Simulation summary

In2GaAl3N6 in P31m, +1.2% uniaxial strain along [0001] / MACE-MPA-0+D3(BJ) (machine-learned potential) / energy relative to the unstrained cell: 1.755 meV/atom / uniaxial stress, positive in tension: 3.842 GPa
Y₃Ga₂Al₃N₈ (yttrium gallium aluminum nitride) in #6 / HSE06@PBE / theoretical smallest direct gap: 3.076 eV